Calculated properties

NiGe₃Se₂Te₂ [Cm, No. 8] by DFT-PBEsol -> ΔE_f -0.10 eV atom⁻¹
AuMg₅ intermetallic [P6̄2m, No. 189] by DFT-r2SCAN -> ΔE_f -0.22 eV atom⁻¹
Co₄La₂Si₃Ge [Amm2, No. 38] by DFT-PBEsol (remark: doubtful: it relaxed to a cell whose proportions differ from the given one's by over 8%) -> ΔE_f -0.74 eV atom⁻¹
AgInSeTe [R3m] by vdW-DF-C09 -> ΔE_f -0.20 eV atom⁻¹
MoNi₂Al intermetallic [P6₃/mmc, No. 194] by WC -> ΔE_f -0.22 eV atom⁻¹
W₁₀CuAg intermetallic [Immm, No. 71] by DFT-r2SCAN -> ΔE_f 0.40 eV atom⁻¹
Cd3Zn3O2Te4 [Cm] by DFT-PBEsol -> ΔE_f -0.45 eV atom⁻¹
Ta₅W intermetallic [Cmmm, No. 65] by DFT-HSE06 (remark: doubtful: it includes the strain energy of another functional's geometry) -> ΔE_f -0.04 eV atom⁻¹